First-principles data

copper(I) sulfide [Pnma] by DFT (r2SCAN) => single-crystal elastic constant C11 76.6 GPa, single-crystal elastic constant C12 16.2 GPa, single-crystal elastic constant C13 53.8 GPa, single-crystal elastic constant C22 154 GPa, single-crystal elastic constant C23 73.3 GPa, single-crystal elastic constant C33 161 GPa
manganese dioxide [I4/m] by r²SCAN+U => single-crystal elastic constant C11 166 GPa, single-crystal elastic constant C12 135 GPa, single-crystal elastic constant C13 75.2 GPa, single-crystal elastic constant C33 385 GPa, single-crystal elastic constant C44 94.9 GPa, single-crystal elastic constant C66 44.7 GPa
platinum pyrophosphate [P2₁/c] by DFT (r2SCAN) => single-crystal elastic constant C46 -22.3 GPa
ZnSn(SO4)2 [R-3] by DFT (r2SCAN) => single-crystal elastic constant C11 133 GPa, single-crystal elastic constant C12 57.2 GPa, single-crystal elastic constant C13 47.9 GPa, single-crystal elastic constant C33 85.1 GPa, single-crystal elastic constant C44 32.9 GPa, single-crystal elastic constant C14 4.2 GPa
F₆RuSr [P1̄] by DFT (r2SCAN) => single-crystal elastic constant C24 6.1 GPa, single-crystal elastic constant C25 5.6 GPa, single-crystal elastic constant C26 1.4 GPa, single-crystal elastic constant C34 4.3 GPa, single-crystal elastic constant C35 4.0 GPa, single-crystal elastic constant C36 4.3 GPa
BaCoLa₂ [P3̄m1] by DFT (r2SCAN) => single-crystal elastic constant C11 40.7 GPa, single-crystal elastic constant C12 22.2 GPa, single-crystal elastic constant C13 11.0 GPa, single-crystal elastic constant C33 28.0 GPa, single-crystal elastic constant C44 9.5 GPa, single-crystal elastic constant C14 -5.6 GPa
Ba3Sr4Au4 [Immm] by DFT (r2SCAN) => single-crystal elastic constant C44 5.3 GPa, single-crystal elastic constant C55 8.5 GPa, single-crystal elastic constant C66 12.0 GPa
B₄IrRu₄Y₂ [Fmmm] by DFT (r2SCAN) => single-crystal elastic constant C11 332 GPa, single-crystal elastic constant C12 154 GPa, single-crystal elastic constant C13 104 GPa, single-crystal elastic constant C22 308 GPa, single-crystal elastic constant C23 162 GPa, single-crystal elastic constant C33 358 GPa